Crystal  Symmetry  System  Theory  Remark  Result
AlN  -  point defect Au_Al, in its lowest form at each charge  HSE06  not checked against measurements  minimum principal component of the elastic dipole tensor for q = 0 (positive = expansive) 9.0 eV; intermediate eigenvalue of the elastic dipole tensor in charge state 0 (positive for lattice expansion) 10.8 eV; largest eigenvalue of the defect force-dipole tensor at charge 0 (positive when the defect expands the lattice) 16.5 eV
InGaZnO4  P2/m  Zn on Ga's site next to a vacancy of O, with its cations ordered, in its lowest form at each charge  r²SCAN  not checked against measurements  lowest principal value of the elastic dipole tensor for q = -1, EF = E_VBM (positive = expansive) -6.8 eV; intermediate principal value of the elastic dipole tensor (positive = expansive) for charge state -1, Fermi level at the VBM -5.2 eV; largest principal value of the elastic dipole tensor in charge state -1 with the Fermi level at the VBM (positive for lattice expansion) -3.2 eV
alpha-Al2O3  R-3c  F on O's site next to interstitial H, in its lowest form at each charge  r²SCAN  not checked against measurements  minimum principal component of the elastic dipole tensor for q = 0 (positive = expansive) 4.2 eV; intermediate eigenvalue of the elastic dipole tensor in charge state 0 (positive for lattice expansion) 7.5 eV; largest eigenvalue of the defect force-dipole tensor at charge 0 (positive when the defect expands the lattice) 14.9 eV
beta-Si₃N₄  -  point defect P_Si, in its lowest form at each charge  HSE06  not checked against measurements  lowest principal value of the elastic dipole tensor for q = -1, EF = E_VBM (positive = expansive) -5.2 eV; intermediate principal value of the elastic dipole tensor (positive = expansive) for charge state -1, Fermi level at the VBM 3.7 eV; largest principal value of the elastic dipole tensor in charge state -1 with the Fermi level at the VBM (positive for lattice expansion) 10.3 eV
Ge  -  point defect Beᵢ, in the lowest form on its migration path  HSE06  the same calculation in r2SCAN missed its lab check  lowest principal value of the elastic dipole tensor for q = +2, EF = E_VBM (positive = expansive) 4.3 eV; intermediate principal value of the elastic dipole tensor (positive = expansive) for charge state +2, Fermi level at the VBM 4.3 eV; largest principal value of the elastic dipole tensor in charge state +2 with the Fermi level at the VBM (positive for lattice expansion) 7.6 eV
MgO  -  V_O-V_Mg complex, in its lowest form at each charge  r²SCAN  the supercell may bias an open shell's anisotropy; not checked against measurements  lowest principal value of the elastic dipole tensor for q = -1, EF = E_VBM (positive = expansive) 1.2 eV; intermediate principal value of the elastic dipole tensor (positive = expansive) for charge state -1, Fermi level at the VBM 4.2 eV; largest principal value of the elastic dipole tensor in charge state -1 with the Fermi level at the VBM (positive for lattice expansion) 4.2 eV
4H-SiC  P6₃mc  P_Si-B_C complex, in its lowest form at each charge  HSE06  not checked against measurements  minimum principal component of the elastic dipole tensor for q = 0 (positive = expansive) 3.3 eV; intermediate eigenvalue of the elastic dipole tensor in charge state 0 (positive for lattice expansion) 3.3 eV; largest eigenvalue of the defect force-dipole tensor at charge 0 (positive when the defect expands the lattice) 3.6 eV
CdTe  -  point defect Hᵢ, in the lowest form on its migration path  PBEsol  not checked against measurements  lowest principal value of the elastic dipole tensor for q = +1, EF = E_VBM (positive = expansive) 5.0 eV; intermediate principal value of the elastic dipole tensor (positive = expansive) for charge state +1, Fermi level at the VBM 5.0 eV; largest principal value of the elastic dipole tensor in charge state +1 with the Fermi level at the VBM (positive for lattice expansion) 5.9 eV
Ru  -  V_Ru-Mo_Ru complex, in the lowest form on its migration path  RPBE  a rival form or path lies close; the same calculation in PBEsol missed its lab check  lowest eigenvalue of the elastic dipole tensor (positive for lattice expansion) -5.7 eV; intermediate principal elastic dipole component (sign convention: positive = expansive) -4.2 eV; largest principal value of the elastic dipole tensor (positive for lattice expansion) -2.9 eV
zinc-blende SiGe  F-43m  interstitial B, an ordered alloy, in its lowest form at each charge  r²SCAN  not checked against measurements  lowest principal value of the elastic dipole tensor for q = +1, EF = E_VBM (positive = expansive) -1.3 eV; intermediate principal value of the elastic dipole tensor (positive = expansive) for charge state +1, Fermi level at the VBM 0.8 eV; largest principal value of the elastic dipole tensor in charge state +1 with the Fermi level at the VBM (positive for lattice expansion) 0.8 eV
α-quartz SiO2  P3221  N on O's site next to a vacancy of O, in its lowest form at each charge  DD-r2SCAN  not checked against measurements  lowest principal value of the elastic dipole tensor for q = -1, EF = E_VBM (positive = expansive) -5.6 eV; intermediate principal value of the elastic dipole tensor (positive = expansive) for charge state -1, Fermi level at the VBM 0.3 eV; largest principal value of the elastic dipole tensor in charge state -1 with the Fermi level at the VBM (positive for lattice expansion) 3.9 eV
diamond cubic Si  Fd-3m  interstitial Ge, in its lowest form at each charge  HSE06  -  minimum principal component of the elastic dipole tensor for q = 0 (positive = expansive) 4.7 eV; intermediate eigenvalue of the elastic dipole tensor in charge state 0 (positive for lattice expansion) 7.3 eV; largest eigenvalue of the defect force-dipole tensor at charge 0 (positive when the defect expands the lattice) 16.1 eV
WC-type TaN  -  point defect S_N  r²SCAN  a doubtful electronic state; not checked against measurements  lowest eigenvalue of the elastic dipole tensor (positive for lattice expansion) 19.4 eV; intermediate principal elastic dipole component (sign convention: positive = expansive) 19.4 eV; largest principal value of the elastic dipole tensor (positive for lattice expansion) 21.4 eV
cuprite (Cu₂O)  -  point defect Mg_Cu, in its lowest form at each charge  r²SCAN  not checked against measurements  lowest principal value of the elastic dipole tensor for q = +1, EF = E_VBM (positive = expansive) -11.1 eV; intermediate principal value of the elastic dipole tensor (positive = expansive) for charge state +1, Fermi level at the VBM -10.4 eV; largest principal value of the elastic dipole tensor in charge state +1 with the Fermi level at the VBM (positive for lattice expansion) -9.1 eV
monoclinic Ga₂O₃  -  point defect Os_Ga, in its lowest form at each charge  DD-r2SCAN  the supercell may bias an open shell's anisotropy; not checked against measurements  minimum principal component of the elastic dipole tensor for q = 0 (positive = expansive) 3.6 eV; intermediate eigenvalue of the elastic dipole tensor in charge state 0 (positive for lattice expansion) 6.0 eV; largest eigenvalue of the defect force-dipole tensor at charge 0 (positive when the defect expands the lattice) 8.2 eV
zinc-blende GaAs  F-43m  interstitial Al, in the lowest form on its migration path  r²SCAN  a rival form or path lies close; this method missed its lab check  lowest principal value of the elastic dipole tensor for q = +1, EF = E_VBM (positive = expansive) 8.1 eV; intermediate principal value of the elastic dipole tensor (positive = expansive) for charge state +1, Fermi level at the VBM 9.9 eV; largest principal value of the elastic dipole tensor in charge state +1 with the Fermi level at the VBM (positive for lattice expansion) 9.9 eV
rock-salt TiC  Fm3̄m  V_C-O_C complex, in the lowest form on its migration path  PBEsol  a rival form or path lies close; not checked against measurements  lowest eigenvalue of the elastic dipole tensor (positive for lattice expansion) -0.6 eV; intermediate principal elastic dipole component (sign convention: positive = expansive) 0.0 eV; largest principal value of the elastic dipole tensor (positive for lattice expansion) 0.7 eV
bixbyite In₂O₃  -  point defect Mo_In, in its lowest form at each charge  HSE06  the supercell may bias an open shell's anisotropy; not checked against measurements  lowest principal value of the elastic dipole tensor for q = +2, EF = E_VBM (positive = expansive) -3.6 eV; intermediate principal value of the elastic dipole tensor (positive = expansive) for charge state +2, Fermi level at the VBM -3.2 eV; largest principal value of the elastic dipole tensor in charge state +2 with the Fermi level at the VBM (positive for lattice expansion) -0.7 eV
ferroelectric orthorhombic HfO₂  -  Hᵢ-Mg_Hf complex, in its lowest form at each charge  r²SCAN  not checked against measurements  lowest principal value of the elastic dipole tensor for q = -1, EF = E_VBM (positive = expansive) 0.2 eV; intermediate principal value of the elastic dipole tensor (positive = expansive) for charge state -1, Fermi level at the VBM 2.7 eV; largest principal value of the elastic dipole tensor in charge state -1 with the Fermi level at the VBM (positive for lattice expansion) 5.3 eV
c-BN  -  point defect V_B, in its lowest form at each charge  HSE06  not checked against measurements  lowest principal value of the elastic dipole tensor for q = -1, EF = E_VBM (positive = expansive) 1.2 eV; intermediate principal value of the elastic dipole tensor (positive = expansive) for charge state -1, Fermi level at the VBM 1.8 eV; largest principal value of the elastic dipole tensor in charge state -1 with the Fermi level at the VBM (positive for lattice expansion) 9.6 eV
hexagonal La2O3  P-3m1  Ti on La's site, in its lowest form at each charge  r²SCAN  the supercell may bias an open shell's anisotropy; not checked against measurements  lowest principal value of the elastic dipole tensor for q = +2, EF = E_VBM (positive = expansive) -7.2 eV; intermediate principal value of the elastic dipole tensor (positive = expansive) for charge state +2, Fermi level at the VBM -5.9 eV; largest principal value of the elastic dipole tensor in charge state +2 with the Fermi level at the VBM (positive for lattice expansion) 5.3 eV
m-ZrO₂  -  N_O-F_O complex, in its lowest form at each charge  DD-r2SCAN  the supercell may bias an open shell's anisotropy; unreliable, as a carrier is only weakly bound; not checked against measurements  lowest principal value of the elastic dipole tensor for q = -1, EF = E_VBM (positive = expansive) 2.5 eV; intermediate principal value of the elastic dipole tensor (positive = expansive) for charge state -1, Fermi level at the VBM 2.9 eV; largest principal value of the elastic dipole tensor in charge state -1 with the Fermi level at the VBM (positive for lattice expansion) 10.0 eV
wurtzite BeO  P6₃mc  point defect Clᵢ, in the lowest form on its migration path  HSE06  a rival form or path lies close; not checked against measurements  lowest principal value of the elastic dipole tensor for q = -1, EF = E_VBM (positive = expansive) 34.2 eV; intermediate principal value of the elastic dipole tensor (positive = expansive) for charge state -1, Fermi level at the VBM 36.3 eV; largest principal value of the elastic dipole tensor in charge state -1 with the Fermi level at the VBM (positive for lattice expansion) 47.1 eV
θ-CuAl₂  I4/mcm  point defect Cr_Cu  PBEsol  not checked against measurements  lowest eigenvalue of the elastic dipole tensor (positive for lattice expansion) -0.1 eV; intermediate principal elastic dipole component (sign convention: positive = expansive) 2.2 eV; largest principal value of the elastic dipole tensor (positive for lattice expansion) 2.2 eV
rhombohedral LaAlO3  R-3c  interstitial H, in its lowest form at each charge  HSE06  rough, as the host's stress is far from linear; not checked against measurements  lowest principal value of the elastic dipole tensor for q = +1, EF = E_VBM (positive = expansive) 1.3 eV; intermediate principal value of the elastic dipole tensor (positive = expansive) for charge state +1, Fermi level at the VBM 3.0 eV; largest principal value of the elastic dipole tensor in charge state +1 with the Fermi level at the VBM (positive for lattice expansion) 11.0 eV
anatase (TiO₂)  -  N_O-N_O complex, in its lowest form at each charge  HSE06  not checked against measurements  lowest principal value of the elastic dipole tensor for q = +2, EF = E_VBM (positive = expansive) 7.8 eV; intermediate principal value of the elastic dipole tensor (positive = expansive) for charge state +2, Fermi level at the VBM 15.1 eV; largest principal value of the elastic dipole tensor in charge state +2 with the Fermi level at the VBM (positive for lattice expansion) 22.5 eV
orthorhombic NiSi  Pnma  point defect Ti_Ni  PBEsol  not checked against measurements  lowest eigenvalue of the elastic dipole tensor (positive for lattice expansion) 8.6 eV; intermediate principal elastic dipole component (sign convention: positive = expansive) 8.9 eV; largest principal value of the elastic dipole tensor (positive for lattice expansion) 10.9 eV
GaN  -  point defect Ag_Ga, in its lowest form at each charge  DD-r2SCAN  not checked against measurements  lowest principal value of the elastic dipole tensor for q = -2, EF = E_VBM (positive = expansive) 10.7 eV; intermediate principal value of the elastic dipole tensor (positive = expansive) for charge state -2, Fermi level at the VBM 10.7 eV; largest principal value of the elastic dipole tensor in charge state -2 with the Fermi level at the VBM (positive for lattice expansion) 16.6 eV